[rVV10] rhombohedral AlSiS (space group R-3m): formation enthalpy = -0.69 eV/atom
[r2SCAN+D3(BJ)-ATM] Li4Zn4AsP3 (space group Cm): formation enthalpy = -0.62 eV/atom
[DFT (r2SCAN)] orthorhombic Ca2Pd2Sn (space group Immm): formation enthalpy = -0.82 eV/atom
[DFT (PBEsol)] monoclinic LaAsS2 (space group Cm): formation enthalpy = -1.26 eV/atom
[rMS-RPBEl] tetragonal CsRbN3I (space group P4212): formation enthalpy = -0.51 eV/atom
[vdW-DF-cx] tetragonal SrFe2SiP (space group I4mm): formation enthalpy = -0.67 eV/atom
[DFT (r2SCAN)] AuRhCu2 (space group P4/mmm): formation enthalpy = 0.04 eV/atom
[r2SCAN+D3(BJ)] monoclinic In2Br4ICl (space group Cm): formation enthalpy = -1.21 eV/atom
[DFT (PBEsol)] monoclinic Ag2SCl6 (space group C2/m): formation enthalpy = -0.31 eV/atom
[hybrid DFT (HSE06)] monoclinic InAsS (space group P21/m): formation enthalpy = -0.37 eV/atom
[DFT (r2SCAN)] SnSiSe3 (space group R-3) (remark: doubtful: it relaxed to a cell whose proportions differ from the given one's by over 8%): formation enthalpy = -0.28 eV/atom
[LAK] orthorhombic RbMg3ZnPAs2 (space group Pmm2) (remark: doubtful: it includes the strain energy of another functional's geometry): formation enthalpy = -0.66 eV/atom
[PBEsol+SOC] hexagonal NaIrTe2 (space group P63/mmc) (remark: doubtful: it includes the strain energy of another functional's geometry): formation enthalpy = -0.40 eV/atom
[r2SCAN+rVV10] Ca2Si3 (space group C2/m): formation enthalpy = -0.17 eV/atom
[r2SCAN+D3(BJ)] Bi3AsSe3Te3 (space group R3m): formation enthalpy = -0.27 eV/atom
[MACE-MPA-0 (machine-learned potential)] rhombohedral K4SeTe (space group R-3m): formation enthalpy = -1.07 eV/atom